Simulation summary

In2 Mg1 Pd1 Pt2 Zr3 in Cm, neutral In-on-Zr antisite (In$_\text{Zr}$) (13-fold site), periodic cell with 27 atoms by r2SCAN meta-GGA → mean outward shift of the defect site's first shell of neighbours 0.003 Å, largest shift of a host atom 0.231 Å
Mg3Y2 in P4/mmm, (110) surface, 10.5 Å film by DFT (PBEsol) → surface energy 0.97 J/m2